Simulation summary

GGA-PBEsol run on ScCuOTe in #25 finished: atomic volume = 17.7 Å^3/atom